Computed values

Q: What does DFT (r2SCAN) give for ScRh2 (Fd-3m)?
A: The bulk elastic modulus is 189 GPa.

Task: estimate the DFT (r2SCAN) result for LaCuO2 (P4/mmm).
Answer: bulk elastic modulus 149 GPa
Measurements on LaCuO2 (delafossite, rhombohedral, R-3m) find a bulk modulus of 154 GPa (powder, high-pressure XRD).

Q: What does DFT (r2SCAN) give for CrCoRuSi (F-43m)?
A: The bulk elastic modulus is 250 GPa.

Q: What does DFT (r2SCAN) give for Y11Sb5O28 (Pm)?
A: The bulk elastic modulus is 155 GPa.